Computed values

Within TM, the (100) facet of IrNiSi (space group P4/nmm) (12.2 Å film) is found to have a work function of 5.2 eV.
Within r²SCAN, the (110) facet of Ag4Si (space group P-421c) (7.7 Å film) is found to have a work function of 4.3 eV.
The (10-10) facet of La2Fe3 (space group P-3m1) (3.5 Å film) was studied in HSE, where its work function equals 3.3 eV.
Within GGA-PBEsol, the (001) facet of YNi2Zn (space group Pmma) (19.6 Å film) is found to have a work function of 3.5 eV.